DFT results

Be2Zn3CdSe4Te2 [P1] was studied in PBEsol, where its bulk modulus B0 equals 60 GPa.
orthorhombic Cu₄BaAs₂ [Cmmm, No. 65] (at 20 GPa) was studied in r2SCAN+SOC, where its calculated bandgap energy equals 0.0 eV.